Calculated properties

Task: estimate the r²SCAN result for α-In2Se3-type monolayer AlGaTe3 (Te-Al-Te-Ga-Te, bottom to top) (the polar form is the one with its fourfold metal below, in the reversed form with its fourfold metal above, on the polar form's lattice) (remark: not checked against measurements; the gap closes away from the polar form, so it's sensitive to the k-mesh; the polar form is unstable).
Answer: ΔE relative to the polar phase -362.10 meV per 5-atom cell

Q: What does HSE06 ΔSCF on r2SCAN+rVV10 geometries give for a C atom (bonded to 3 H and N; one of 8 alike) of intact adsorbed Zr(NMe2)4 on amorphous Al2O3 with a surface OH density of 7.2 nm⁻² (coverage 0.45 per nm²) (remark: not checked against measurements; one small patch, and a learned potential made the glass; the surface is metastable, as it has a lower form; at best metastable, as a reacted form is lower)?
A: The ΔBE C 1s vs. isolated Zr(NMe2)4 molecule (C bonded to 3 H and N, 8-atom average) is -0.40 eV.